Simulation summary

Q: What does ωB97M-V/SMD//B3LYP-D4 with no outer waters give for the aqueous conversion of [Ni(SO4)(H2O)5] (octahedral, triplet, ligand bound by 1 sulfuryl O) to [Ni(SO4)(H2O)4] (octahedral, triplet, ligand bound by 2 sulfuryl O) (balanced by liquid water; ligand, in any protonation state: sulfate) (remark: not checked against measurements)?
A: The standard Gibbs energy change at 25 °C is 12.0 kJ mol⁻¹.

Q: What does rev-vdW-DF2//r2SCAN+rVV10 give for the removal of one surface atom as CuH(g) on initially bare Cu(110), after adsorbing 2.8 H per nm² (0.72 nm² cell) (remark: not checked against measurements; an upper bound)?
A: The removal energy at the easiest site found, with any ligands taken from the surface is 3.38 eV.

Q: What does HSE06-D3//r2SCAN+rVV10 give for atomic N adsorbed on amorphous SiO2 with 2.1 OSiMe3 and 2.1 OH per nm² (coverage 0.69 per nm², reacted: CH3N (with CH3 from the surface, on Si)) (remark: not checked against measurements; one small patch, and a learned potential made the glass; the surface is metastable, as it has a lower form; other products may be lower)?
A: The reactive adsorption energy E_ads vs. gas-phase adsorbate (more negative = stronger binding) is -3.31 eV.

Q: What does TASK on r2SCAN+rVV10 geometries give for 2H-WSe2:V (P63/mmc, [V] = 5.0×10²⁰ cm⁻³, 3.12% of W sites) (layered crystal in bulk form, neutral dopant superlattice, r2SCAN+rVV10 cell parameters of the undoped host, SOC excluded) (remark: the same calculation in HSE06 missed its lab check)?
A: The m_opt (pristine host, rigid-band model, equal hole density) is 0.836 m_e and the unscreened free-carrier plasma energy from rigid emptying of the undoped host's valence bands to the same hole concentration is 0.912 eV.

Task: estimate the HSE06 result for wurtzite ZnO with Cd on 4.17% of the cation sites (stress-free, one quasi-random Zn46Cd2O48 cell) (remark: not checked against measurements).
Answer: thickness-extensional coupling factor squared, k_t² 7.4 %

Q: What does r2SCAN on r2SCAN+rVV10 geometries give for a free-standing (011) film of 10 cation layers cut from monoclinic (P21/c) ZrO2 (bare) (remark: not checked against measurements)?
A: The surface energy (mean of both faces) is 1.59 J/m^2, the energy above the bulk monoclinic (P21/c) polymorph is 376.3 meV per cation and the magnitude of the vacuum-level step across the film is 0.00 eV.

Task: estimate the ωB97M-V/C-PCM//B3LYP-D4 result for the Si-N cleavage reaction in silicon nitride wet etching by aqueous HF2⁻ (model cluster SiF3-NH2) (3 additional explicit H₂O, etchant at 1 mol L⁻¹, associative reaction path) (remark: this method missed its lab check; the change with temperature is unreliable; another path, with a much lower barrier, may be taken instead; ωB97M-V's Si-N barriers are far below those from measured etch rates).
Answer: log₁₀(k_TST/s⁻¹) per bond (80 °C, [etchant] = 1 M) 6.2

Q: What does PBEsol give for tetragonal (P42/nmc) ZrO2 with Al on 12.5% of the cation sites and compensating vacancies on 3.12% of the O sites, with the dopants filling adjacent cation planes in turn, normal to the polar phase's a axis (stress-free, Zr28Al4O62 cell) (remark: the same calculation in r2SCAN+rVV10 missed its lab check)?
A: The mean static k value at fixed strain is 36.5, the minimum principal value of the static relative permittivity tensor at fixed strain is 19.9, the middle eigenvalue of the static dielectric tensor at fixed strain is 40.7 and the maximum principal static dielectric constant, strain-clamped is 48.8.

Task: estimate the r2SCAN result for an In atom (bonded to 5 O at 2.11 to 2.27 Å) in amorphous In-Ga-Zn-O (In:Ga:Zn = 2:1:1) (no defects, quench #5) (remark: such values missed their lab check, which had only other elements; a learned potential made the glass).
Answer: indium-115 quadrupolar coupling C_Q 236 MHz and EFG asymmetry parameter η 0.55

Q: What does r2SCAN-D4/SMD//B3LYP-D4 give for the aqueous cleavage of the In-Sb bond of InCl2(H2O)-SbH2 (a cluster model of InSb) by H3PO4 (3 further explicit waters, etchant at 1 mol/L, a path on which the metal first binds the new group) (remark: this method missed its lab check; includes the metal's uptake of water; the metal may hold too few waters)?
A: The Gibbs free energy of the reactant complex relative to the separated reactants at 25 °C is 11.6 kJ mol⁻¹, the Gibbs free energy of the first transition state (In-O bond formation) relative to the separated reactants at 25 °C is 16.1 kJ mol⁻¹, the free-energy difference at 25 °C (first intermediate, with the bond intact and a non-water entering group attached to the metal, minus separated reactants) is -15.1 kJ mol⁻¹, the ΔG‡ of TS2 (2 H transfers) measured from the separated reactants at 25 °C is 83.9 kJ mol⁻¹, the second-intermediate free energy referenced to the free reactants (bond not yet broken, entering group other than water bonded to the metal, 25 °C) is 32.3 kJ mol⁻¹ and the TS3 free energy vs. free reactants (In-Sb bond rupture, 25 °C) is 44.4 kJ mol⁻¹.

Task: estimate the ωB97M-V without VV10//ωB97X-D3(BJ) result for gaseous SeEt2 (name: diethylselenium).
Answer: permanent electric dipole moment 1.55 D

Task: estimate the PBEsol on r2SCAN geometries result for Al_i in amorphous W39Si23N38 (relaxation started from the biggest holes in the network, averaged over sites) (remark: not checked against measurements; a learned potential made the glass; the glass settled further at some sites).
Answer: solution energy relative to bulk Al -0.97 eV